vdW-DF-cx predicts that ZrTa2Nb3N6 (Cm) (remark: doubtful: it includes the strain energy of another functional's geometry) has an enthalpy of formation of -1.67 eV/atom.

DFT-PBEsol gives Sr3VMnO8 (R3m) an enthalpy of formation of -2.67 eV/atom.

PET-OMat-S (machine-learned potential) predicts that C₄SiSn₃ (#215) has an enthalpy of formation of 0.56 eV/atom.

DFT (r2SCAN) gives CN₂Ta₄ (#139) an enthalpy of formation of -0.92 eV/atom.

MACE-MPA-0 (machine-learned potential) gives C₂GePb₃ (#156) an enthalpy of formation of 1.09 eV/atom.

DFT (r2SCAN) predicts that MgP₂Sn (#46) (remark: doubtful: it includes the strain energy of another functional's geometry) has an enthalpy of formation of -0.02 eV/atom.

DFT-PBEsol predicts that AsLi₂O₆Sb (#148) (R3̄ ordering, 0% unlike pairs) has an enthalpy of formation of -1.64 eV/atom.

PET-OMAD-S (machine-learned potential) gives AlGaP₂ (#156) an enthalpy of formation of -0.48 eV/atom.

DFT-PBEsol predicts that Cu₂MgO₄Si (#164) has an enthalpy of formation of -1.38 eV/atom.

DFT-PBEsol gives SSe₂TeZn₄ (#25) an enthalpy of formation of -0.61 eV/atom.

AM05 predicts that Ge₂N₈SiSn₃ (#6) has an enthalpy of formation of -0.05 eV/atom.

optB88-vdW predicts that MoSSe (P3m1) has an enthalpy of formation of -0.61 eV/atom.